Calculated properties

When tetragonal Cd₂VZn (space group P4/mmm) is calculated with r2SCAN meta-GGA, the volumetric mass density is 8.344 g/cm^3, the ⟨d_NN⟩ is 2.870 Å, the unit cell dimension a is 4.058 Å, the c lattice constant is 4.122 Å and the ⟨d⟩ from the Zn site to its 12 NNs is 2.885 Å.